AlSc2N3 (space group I4/mmm), (001) surface, 13.1 Å film by r2SCAN+rVV10 => electron affinity 2.69 eV
1T-SnSSe, sheet, 1-layer-thick film by r2SCAN+D3(BJ) (remark: doubtful) => electron affinity 5.10 eV
3R-MoS₂ (space group R3m, No. 160), sheet, number of layers: 2 by r2SCAN meta-GGA (remark: doubtful) => electron affinity 4.30 eV; vs experiment: MoS2 (P63/mmc): electron affinity 4 eV
As₂Se₃, sheet by PW91 => electron affinity 4.30 eV
GaAs(1 1 0) surface, 6.0 Å thick layer by LAK => electron affinity 4.62 eV; vs experiment: electron affinity 4.07 eV (single crystal, (110) face, photoelectric threshold minus gap)
Ga₂AlAsSb₂(1 0 0) surface (space group Imm2, No. 44), 8.6 Å thick layer by WC => electron affinity 4.09 eV
CdZnSeTe(11-20) surface (space group R3m, No. 160), 8.6 Å thick layer by WC => electron affinity 4.05 eV
orthorhombic ZnSiN₂(1 0 0) surface (space group Pna2₁, No. 33), 5.2 Å thick layer by DFT (PBE) => electron affinity 3.07 eV
MgCdI₄ (space group C2/m, No. 12), sheet, number of layers: 4 by rVV10 => electron affinity 4.16 eV
TiSiO₄(0 1 0) surface (space group Pmn2₁, No. 31), 9.0 Å thick layer by DFT (PBE) => electron affinity 4.68 eV
rosiaite-type SrSb₂O₆(11-20) surface, 5.4 Å thick layer by HSE06 hybrid DFT => electron affinity 3.95 eV
ZrS2, neutral Zr vacancy in a sheet, 36-atom cell by PBE0@PBE (remark: doubtful) => electron affinity 4.30 eV
SnGeSi₄(0 1 0) surface (space group Imm2, No. 44), H-terminated 6.0 Å slab by DFT (PBEsol) => electron affinity 3.55 eV
Cd₅SSe₂Te₂(11-20) surface (space group R3m, No. 160), 4.5 Å thick layer by DFT (PBEsol) => electron affinity 3.78 eV
antiferrodistortive SrTiO₃(1 0 0) surface, 8.3 Å thick layer by HSE06 hybrid DFT => electron affinity 3.18 eV; vs experiment: SrTiO3 (Pm-3m): electron affinity 3.9 eV
GaN, (10-10) film, around 14 angstroms thick, outermost gallium swapped out for boron by PBE+D3 => electron affinity 3.92 eV
BTaO₄(1 0 0) surface (space group I4₁/amd, No. 141), 9.3 Å thick layer by DFT (PBE) => electron affinity 4.37 eV
HfO2 (space group P42/nmc), (100) surface, 5.4 Å film by HSE06@PBE => electron affinity 1.73 eV; vs experiment: HfO2 (phase not stated): electron affinity 2.5 eV
BaTeO₃(0 0 1) surface (space group P2₁/m, No. 11), 13.5 Å thick layer by DFT (PBEsol) => electron affinity 2.72 eV
NaAgClBr(11-20) surface (space group R3m, No. 160), 6.1 Å thick layer by DFT (PBEsol) => electron affinity 2.80 eV
In2GaAlAs3P (space group Cm), (010) surface, 10.3 Å film by DFT (PBEsol) => electron affinity 4.28 eV
tetragonal rutile SnO₂(1 0 0) surface, 9.7 Å thick layer by HSE06 hybrid DFT => electron affinity 6.33 eV; vs experiment: SnO2 (rutile, P42/mnm): electron affinity 4.5 eV (approximate, from conduction band minimum versus vacuum)
GaNbC₂(10-10) surface (space group P6₃mc, No. 186), 5.9 Å thick layer by HSE06@PBE => electron affinity 3.02 eV
BiSb₃Te₆ (space group Pm, No. 6), sheet, 1-layer-thick film by r2SCAN+rVV10 => electron affinity 4.15 eV